Calculations on the (101) surface of MgYSc4 [P4/mmm] (9.6 Å film) with PET-OMat-S (machine-learned potential) yield a surface energy σ of 1.04 J/m².

With MACE-MPA-0 (machine-learned potential), we obtain for the (010) surface plane of Mg2Cd2HgS5 [Cm, No. 8] (thickness t = 4.1 Å) a surface energy σ of 0.30 J/m².